crystal; space group; system; theory; result
β-AlLuB₄; -; -; r2SCAN+rVV10; formation energy -0.55 eV per atom
CoTc₃; P6₃/mmc, #194; (0001) surface; r2SCAN; surface energy 2.62 J/m²